Computed values

a-SiO$_2$ surface at a coverage of 4.1 OH/nm², band of the O-H stretch of OH bonded to Hf and Si (one mode per cell) at the reacting site before the step O-H* + O-Hf(OMe)3* → (O)2Hf(OMe)2* + MeOH (earlier: Hf(OMe)4 monomer binds at O-H and loses OMe as MeOH), 1.5 nm² supercell by rev-vdW-DF2 (remark: such values missed their lab check in r2SCAN+rVV10; one small patch, and a learned potential made the glass) → harmonic vibrational frequency 3647 cm⁻¹